| Compound | Symmetry | Method | Result |
|---|---|---|---|
| Pd₂PtBi₂ | R3̄m | r2SCAN | number of electrons in occupied 4d states per Pd atom 9.4; band center ε_4d − EF of occupied Pd states -2.81 eV; number of electrons in occupied 5d states per Pt atom 9.1; band center ε_5d − EF of occupied Pt states -3.19 eV; number of electrons in occupied 6s states per Bi atom 1.8; band center ε_6s − EF of occupied Bi states -11.08 eV |
| Pd₆In₅Ga | Cmmm | r2SCAN | number of electrons in occupied 4s states per Ga atom 1.1; band center ε_4s − EF of occupied Ga states -7.45 eV; number of electrons in occupied 4p states per Ga atom 2.1; band center ε_4p − EF of occupied Ga states -4.00 eV |